Calculated properties

At the DFT-LDA level, monoclinic V5Se2S2 (C2/m) (remark: doubtful: it includes the strain energy of another functional's geometry) shows an E_form of -0.95 eV/atom.